[PBEsol] OH-terminated amorphous SiO2 (4.1 OH nm⁻²), band of the C-C stretch of CH2 bonded to C and Si (mixed with the C-C stretch of CH3 bonded to C; one mode per cell) at the reacting site after the step O-H* + Si(nPr)Cl3 → O-Si(nPr)Cl2* + HCl, 1.5 nm² supercell (remark: such values missed their lab check in r2SCAN+rVV10; one small patch, and a learned potential made the glass; the product may have lower forms): harmonic wavenumber = 891 cm-1